DFT results

* Zn2In3 (P63/mmc), neutral vacant Zn site, 30-atom cell, Zn-rich: DFT (r2SCAN) (remark: doubtful) defect formation enthalpy ΔHf 0.38 eV